Calculated properties

[r2SCAN] V2Ru5GaB2 (P4/mbm): magnetic moment = 0.00 μB/atom
[HSE06] Tl3PaPu3Se8 (R-3m): calculated least direct gap = 2.01 eV
[r2SCAN] La3Au5Zn6 (Immm): interband ε2 (3 eV) = 8.5, interband ε2 (5 eV) = 7.9
[r2SCAN] Fe6RhPt (P4/mmm): reflectance (450 nm) = 52 %, reflectance (550 nm) = 56 %, reflectance (633 nm) = 59 %, reflectance (650 nm) = 59 %